- In5 N3 P2 [R-3m]: r²SCAN+SOC (remark: doubtful) DOS within ~0.2 eV of EF 0.216 states/eV per atom
- LaSbO4 [C2/c]: PBEsol (remark: without LO-TO splitting) top zone-centre optical mode 691 cm⁻¹
- CaAgCu [P4/nmm]: MACE-MPA-0 (machine-learned potential) compression modulus 44 GPa
- RaN2 [C2/c]: r2SCAN lowest zone-center optical phonon frequency (negative if imaginary) 66.12 cm⁻¹
- Cu2 In1 Mg3 [P4/mmm]: MACE-MPA-0 (machine-learned potential) second-order elastic constant C44 27.43 GPa, ν_VRH 0.296, vL (polycrystal) 4.076 km/s, vt (polycrystal) 2.195 km/s, Debye characteristic temperature from elastic data 277.9 K
- Ag4 Au1 Sn1 [C2], -1.2% uniaxial strain along [001]: PBEsol lowest zone-center optical phonon frequency (negative if imaginary) 65.21 cm⁻¹
- β-cristobalite AlPO4 [F-43m]: HSE06 ρ 1.931 g cm⁻³, mean NN distance 1.551 Å, a 7.486 Å, mean bond length between the P site and its 4 nearest neighbours 1.517 Å [experiment: a = 7.21 Å (high-cristobalite, high-temperature form); AlPO4 (berlinite (trigonal), P3121): density = 2.63 g/cm³ (from lattice parameters)]
- HfSeTe [P3m1], +1.2% uniaxial strain along [11-20]: r²SCAN+D3(BJ) DOS within ~0.2 eV of EF 0.171 states/eV per atom, energy difference ΔE with respect to the unstrained lattice 1.015 meV/atom, uniaxial stress (tension positive) 1.082 GPa
- Cd1 Cu4 Sc1 [F-43m], +1.2% biaxial strain in the (110) plane: PET-MAD-S 1.6 (machine-learned potential) energy difference ΔE with respect to the unstrained lattice 2.438 meV/atom, direction-averaged in-plane stress σip (positive for tension) 2.295 GPa
- MnAl [Pm-3m], +0.8% biaxial strain in the (110) plane: rSCAN DOS within ~0.2 eV of EF 0.465 states/eV per atom, mean carrier speed at the Fermi energy 5.743 10⁵ m/s, spin polarization near EF -51.84 %, largest single-site spin moment (m_max) 3.525 μB [experiment: unstrained MnAl (τ, P4/mmm): ordered moment = 1.94 μB (for Mn)]
- Al3 Pt1 Ti1 W1 [Amm2]: HISS DOS within ~0.2 eV of EF 0.213 states/eV per atom
- Be2 Se3 Te1 Zn2 [Pm], -2% biaxial strain in the (100) plane: HSE06 V/N 20.6 Å3/atom
- In3AlP3Sb [Cm], on the lattice of Ga3AlP3Sb: r²SCAN+D3(BJ) calculated band gap 0.59 eV
- Y2Pt3RhAl2 [P3m1]: PBEsol V/N 18.0 Å3/atom
- wurtzite cadmium sulphide [P63mc], +1% uniaxial strain along [11-20]: r2SCAN mean lateral strain ε_lat -0.373 %
- Be1 Se1 Te1 Zn1 [Pmm2], +1.2% uniaxial strain along [001]: PET-MAD-S 1.6 (machine-learned potential) V/N 22.7 Å3/atom